Calculated properties

Within TASK on r²SCAN+rVV10 geometries, a shorted capacitor of wurtzite Al0.67Sc0.33N (0001) between Pt(111) electrodes (8 cation planes thick, ordered alloy with zigzag chains of the rarer cation, fcc Pt strained to fit the film, single domain, with 1/3 F added for each outermost cation at its top interface, polarized away from the top interface) (remark: not checked against measurements; an interface reacted) is found to have a change in electron barrier height at the top interface relative to the stoichiometric interface of 0.23 eV.

Within LDA on r²SCAN+rVV10 geometries, a zero-bias MIM junction of FE ZrO2(001) (Pca2_1) with W(110) on both sides (8 cation planes thick, bcc W strained to fit the film, abrupt single-domain model, polarization counted from cubic fluorite, with 1/2 O added and 1/2 H added for each outermost cation at its top interface, polarized toward the top interface) (remark: not checked against measurements) is found to have a change in electron barrier height at the top interface relative to the stoichiometric interface of -0.52 eV.